Simulation summary

rVV10 run on SiBiSe3 (P-31m) finished: calculated VBM–CBM gap = 0.49 eV
r2SCAN+D4 run on InAl₃P₂Bi₂ (No. 38) finished: calculated VBM–CBM gap = 0.17 eV